beta-Si3N4 (P63/m), interstitial Fe, charge -2, spin 1, about Cs symmetry, nucleus: Si with 4 N at 1.79 to 1.89 Å and 1 Fe at 2.29 Å, 2.29 Å from the atom with the most spin, mean of 2 alike; r2SCAN on HSE06 geometries; Voronoi spin population of the atom -0.087 electrons
perovskite SrTiO3 with 1 Zr for Ti in 4 formula units, (001) film at +1% biaxial strain, space group P1, pseudocubic axes a ≤ b, single domain at 0 K and fixed strain; r2SCAN+rVV10 with PBEsol's Born charges and ε∞ (remark: this method missed its lab check; for one orientation of the dopants; the cell is polar, so this may be a frozen ferroelectric's response; omits the quantum motion that keeps real SrTiO3 non-polar); mean static relative permittivity 61.6; out-of-plane static dielectric constant 53.1; static dielectric constant along a 63.9; static dielectric constant along b 67.7; static permittivity εc 53.1
amorphous SiO2 with 4.1 F per nm², etch step (*O)2SiF2 + COF2(g) → (*O)SiF3 + *OCOF (COF2 breaking the Si-O back bond), at the Si that starts bonded to F at 1.56, F at 1.58, O at 1.60 and O at 1.61 Å, whose 1.61 Å bond breaks, 1.45 nm² cell; RPBE//r2SCAN+rVV10 (remark: r2SCAN+rVV10 missed its lab check on barriers; one patch of a glass that a learned potential made; one site of one small amorphous model; the surface is metastable, as it has a lower form); forward barrier from the adsorbed state 2.03 eV; ΔE‡ measured from the separated reactants 2.32 eV; ΔE‡_rev 1.77 eV; effective activation energy Ea,eff (greatest rise from any state to any later state) 2.32 eV
the aqueous cleavage of the Si-Si bond of SiF-Si under the dimer of a nine-atom cage cut from Si(100) and capped with H (a cluster model of silicon) by OH⁻, 3 further explicit waters, etchant at 1 mol/L, associative path; LC-ωPBE-D3(BJ)/SMD//B3LYP-D4 (remark: this method missed its lab check); free energy of the pre-reaction complex with respect to the isolated reactants at 25 °C 36.8 kJ mol⁻¹; ΔG_TS1 referenced to the separate reactants (Si–O bond making and H transfer, T = 25 °C) 43.6 kJ mol⁻¹; Gibbs free energy of the first intermediate (adduct) relative to the separated reactants at 25 °C -15.4 kJ mol⁻¹; Gibbs free energy of TS2 (Si–Si bond cleavage) relative to the separated reactants at 25 °C 19.0 kJ mol⁻¹; relative free energy of the bond-cleaved second intermediate bearing a new group on its center (25 °C, sum of isolated reactants set to zero) 11.8 kJ mol⁻¹; ΔG(TS3, H transfer) vs. separated reactants at 25 °C 13.8 kJ mol⁻¹
vacancy-compensated Sr-doped Pca2₁ HfO₂, Sr on 3.12% of cation sites and vacancies on 1.56% of O sites, (001) film at 0% biaxial strain, one quasi-random Hf31SrO63 cell; DFT-PBEsol (remark: not checked against measurements); εr^S (static, mean) 22.4; static relative permittivity εr along the film normal at constant strain 22.9; average ion-clamped dielectric constant ε∞ 5.08; static relative permittivity εr along the long axis a at constant strain 20.2; εb at fixed strain (static) 24.1; static dielectric constant along the polar c axis at fixed strain 22.9
SiHOH(ads) → OH(ads) + SiH(ads) on Ru(10-11); r2SCAN+rVV10//rev-vdW-DF2 (remark: the same calculation in rev-vdW-DF2 missed its lab check); activation barrier relative to the adsorbed reactant 0.77 eV
initially clean NiAl(110) after adsorption of 1.1 O atoms per nm², reaction O(g) → O(surface), 0.92 nm² cell; rev-vdW-DF2//r2SCAN+rVV10 (remark: r2SCAN+rVV10 missed its lab check); ΔEr averaged over coverage from 0 to this value -6.26 eV
Ga-substituted rutile TiO₂ with interstitial hydrogen (16-f.u. supercell, 1 Ga_Ti, 1 H_i), lowest arrangement found, stress-free, space group P1, the ideal rutile cell's axes a ≤ b; DFT-PBEsol (remark: not checked against measurements; the rutile cell can't hold a distortion that may lower it); lattice constant a 4.565 Å; unit-cell edge length b 4.637 Å; lattice parameter c 2.944 Å; cell volume per formula unit 31.16 Å³; maximum angular distortion of the unit cell from 90° 0.4 °
elementary step SiBr₃I* + * → SiBr₃* + I* on tetragonal MoSi₂(112) with Si termination; optB88-vdW//rev-vdW-DF2 (remark: not checked against measurements; an adsorbate has partly split); ΔEr (each adsorbed species calculated separately) -1.23 eV
free pair of neutral lithium and rhenium atoms, lowest electronic state found, head-on collision, by centre-of-mass energy; scalar-relativistic ωB97M-V (remark: not checked against measurements; lacks spin-orbit coupling, which matters here); turning-point distance for a collision energy of 1 eV 1.849 Å; turning-point distance for a collision energy of 3 eV 1.615 Å; turning-point distance for a collision energy of 10 eV 1.249 Å; turning-point distance for a collision energy of 30 eV 0.993 Å; turning-point distance for a collision energy of 100 eV 0.742 Å
film of Hf₀.₅Zr₀.₅O₂ on SiO₂-covered Si(001), O atom (bonded to 2 Si at 1.59 to 1.67 Å with an angle of 139°; 3.5 Å from the defect's centre; 0.8 Å into the amorphous SiO2 from the Si/SiO2 interface at the channel's lower face) at a Si dangling bond (backed by three Si) (charge -1; 0.4 Å into the Si from the Si/SiO2 interface at the channel's lower face) in a stack; r2SCAN ΔSCF on HSE06 geometries (remark: atoms' shifts narrowly missed their lab check; one small model of the interface); change in the same atom's O 1s binding energy on introducing the defect -0.46 eV
anatase TiO2 with 1 Al for Ti and 1 Sb for Ti in 8 formula units, lowest arrangement found, stress-free, space group P-42m, the ideal anatase cell's axes a ≤ b; r2SCAN+rVV10 (remark: this method missed its lab check); soft-mode frequency along the a axis 240 cm⁻¹; b-axis soft-mode frequency 240 cm⁻¹; soft-mode frequency (E ∥ c) 385 cm⁻¹; relative contribution of the soft mode to the lattice dielectric constant along a 0.10; relative weight of the soft mode in the phonon part of the permittivity (E ∥ b) 0.10; ratio of the soft-mode dielectric strength to the ionic permittivity along c 0.66
dissociation of adsorbed Ta(CH₃)₃(NH₃)Cl₂ to adsorbed Ta(CH₃)₃Cl₂ and NH₃ on N-terminated ε-TaN(10-11); harmonic transition-state theory on RPBE//rev-vdW-DF2 (remark: the barrier may be far too high, as the path may not begin at the reactant's lowest pose); log10 kf(200 °C) in s⁻¹ 6.2; log10 kf(300 °C) in s⁻¹ 7.6; log10 kf(400 °C) in s⁻¹ 8.6; 300 °C reverse rate constant per site at unit coverages, log10(k/s⁻¹) -4.9
Cl dopant at the O site of amorphous Ga-Zn-O with cation ratio Ga:Zn = 1:5, at an O site originally bonded to Zn at 1.96 Å, Zn at 2.00 Å, Zn at 2.02 Å, Zn at 2.03 Å, Fermi level at the conduction band minimum, against ½Cl2 and ½O2; DD-PBE0 (remark: a learned potential made the glass; not checked against measurements; one site in one model; the ion has left its site, so it's more like an interstitial near a neutral vacancy); formation energy at charge -1 2.94 eV
GaSb, carbon substitutional on gallium, charge +1, no free-carrier scattering, 1e20 defects/cm³; HSE06 (partly with r2SCAN force constants) + T-matrix and Boltzmann transport (remark: the same calculation in r2SCAN missed its lab check on dopants that give free carriers; the defect's scattering is probably a little low); mean phonon-defect scattering rate at 0.5 THz (force-constant perturbation only) 0.014 ns⁻¹; mean phonon-defect scattering rate at 1 THz (force-constant perturbation only) 0.43 ns⁻¹; mean phonon-defect scattering rate at 1.5 THz (force-constant perturbation only) 12 ns⁻¹; mean phonon-defect scattering rate at 2 THz (force-constant perturbation only) 55 ns⁻¹; mean phonon-defect scattering rate at 3 THz (force-constant perturbation only) 21 ns⁻¹
Ir (Fm-3m), He at a vacancy trap site, vacancies in equilibrium, under 1 bar of He, if no compound forms; PBEsol on rescaled r2SCAN geometries (remark: not checked against measurements); base-10 logarithm of the solid solubility of helium at 100 °C in atoms per matrix atom -52.0; base-10 logarithm of the solid solubility of helium at 400 °C in atoms per matrix atom -31.6; base-10 logarithm of the solid solubility of helium at 800 °C in atoms per matrix atom -22.1